Computed values

PET-OMat-S (machine-learned potential) run on Sc₂SbTe [P6₃/mmc, #194] (remark: without LO-TO splitting) finished: maximum zone-center phonon frequency (no LO-TO splitting) = 218 1/cm
rev-vdW-DF2 run on Ta₃W₂ [I4/mmm, #139], Re at the W position, 1 in every 10 substituted (remark: doubtful: it includes the strain energy of another functional's geometry) finished: substitutional energy = -0.85 eV
HSE06 run on Pt₄Cu₅Ge [P1̄, #2] (remark: doubtful: it includes the strain energy of another functional's geometry) finished: formation energy from the elements = -0.31 eV per atom
HSE06 run on Mg3Nb6O11 [P-3m1], Ti substituting for Nb, 1 in 12 finished: calculated widest DOS gap near the Fermi level EF = 0.683 eV, calculated electronic gap between occupied and empty levels = 0.000 eV
HSE06 run on Au₇Zn₂Ga₂ [Imm2, #44] finished: density of states N(E) averaged over approximately EF ± 0.4 eV = 0.239 states/eV per atom
HSE03 run on Rb2Pd3S4 [Fddd], (010) surface, 5.4 Å film finished: E_vac − E_CBM = 3.32 eV
revPBE0 run on Ba4AlInSn2As2 [Pm] finished: calculated band gap = 1.06 eV
LDA run on SrBeAsH [P3m1] finished: hole conductivity effective mass (directional harmonic mean) = 1.121 m_e
WC run on (101̄1)-oriented α-elemental boron surface, slab thickness = 8.0 Å (remark: doubtful: it includes the strain energy of another functional's geometry) finished: surface formation energy = 2.51 J m-2
r²SCAN run on (010)-oriented Ti₂N₂S surface [Cmc2₁, #36], slab thickness = 8.9 Å finished: E_vac − E_CBM = 3.90 eV
vdW-DF-cx run on La₂AuGe, slab model of the (110) surface, roughly 10 angstroms thick, using the ordered phase's crystallographic axes, outermost lanthanum atoms replaced by lutetium finished: vacuum work function = 3.33 eV
MACE-MPA-0 (machine-learned potential) run on HfRhCuAl [F-43m], (110) surface, 6.6 Å film finished: surface formation energy = 1.54 J m-2
MACE-MPA-0 (machine-learned potential) run on SrAu₄Sb [F4̄3m, #216], neutral O interstitial, 24-atom supercell, elemental reference states finished: E_form = -1.35 eV
r²SCAN run on (110)-oriented K₂NiO₂ surface [I4/mmm, #139], slab thickness = 11.1 Å finished: E_vac − E_CBM = 2.53 eV
optB88-vdW run on Ag2CdAlTe4 [C2] finished: calculated band gap = 0.00 eV
r²SCAN run on MgCdSSe [P3m1, #156], neutral Cd vacancy defect (site 1 of 3), 48-atom supercell, elemental reference states (remark: doubtful) finished: E_form = 3.99 eV